| Formula | Space group | Case | Method | Remark | ΔE_sub [eV] |
|---|---|---|---|---|---|
| In2PAs | C222 | S substituting for As, under +1% of biaxial strain in the (110) plane ({100} on the underlying cubic axes), 1 in 8 | GGA-PBE | doubtful | -0.3 |
| WIr3O8 | Immm, no. 71 | Al on the Ir site (site 1 of 2), 1 in 6 | BLYP | - | -5.6 |
| Ga3Al3P4Sb2 | Pmm2, no. 25 | As on the Sb site (next to 4 Ga), 1 in 4 | PET-MAD-S 1.6 (machine-learned potential) | - | -0.6 |
| IrAl2 | P4/mmm, no. 123 | Sn on the Al site, 1 in 16 | SevenNet-l3i5 (machine-learned potential) | - | -0.2 |
| Ta3Ga2 | P4/mbm | Pb substituting for Ga, 1 in 12 | PET-OMat-S (machine-learned potential) | - | 2.9 |
| Ta2PdS6 | C2/m, no. 12 | P on the S site (site 1 of 3), 1 in 18 | PBE+D3(BJ) | - | 1.9 |
| B3 ZnO | - | Hg on the Zn site, 1 in 16 | PET-OMat-S+D3(BJ) (machine-learned potential) | - | 2.7 |
| Pt3PdGeSi3 | Pm, no. 6 | Al on the Si site (next to 1 Pd, 5 Pt and 2 Si), 1 in 12 | GGA-PBEsol | - | -0.7 |
| MnHg2S3 | I-4m2 | P substituting for S (next to 2 Hg and 2 Mn), 1 in 12 | MACE-MPA-0 (machine-learned potential) | - | 1.0 |
| Ru2Al3 | I4/mmm, no. 139 | Ga on the Al site (next to 9 Al and 5 Ru), 1 in 27 | r²SCAN+D3(BJ) | - | 0.6 |
| D03 Cu3Al | - | Ni on the Cu site (next to 4 Al and 4 Cu), 1 in 24 | SevenNet-l3i5 (machine-learned potential) | - | -0.4 |
| Li3BN2 | I41/amd | Si substituting for N, 1 in 8 | GGA-PBE | doubtful: it includes the strain energy of another functional's geometry | 4.3 |
| WMoS3Te | P3m1, no. 156 | Se on the S site (site 1 of 3), 1 in 12 | rev-vdW-DF2 | - | 0.6 |
| Ga3AlN4 | P3m1 | P substituting for N (site 1 of 4), 1 in 16 | GGA-PBEsol | - | 3.2 |
| MgSc2Ga2 | P4/mbm, no. 127 | Al on the Mg site, 1 in 6 | PET-MAD-S 1.6 (machine-learned potential) | - | -0.4 |
| TiSnTe4 | P3m1, no. 156 | Ga on the Sn site, 1 in 4 | rev-vdW-DF2 | doubtful: it includes the strain energy of another functional's geometry | -0.1 |